{"compound": "SiHCl3 on O-precovered Mo(110) (half monolayer, threefold hollows, 2×1 periodicity)", "system": "coverage 0.89 per nm², intact", "method": "r2SCAN+rVV10", "remark": "at best metastable, as a reacted form is lower in r2SCAN+rVV10", "d_min(Cl_ads···Mo_surf), nonbonded [Å]": 3.36, "largest change in Si–Cl bond distance upon adsorption [Å]": 0.018, "largest change in Si–H bond distance upon adsorption [Å]": -0.004}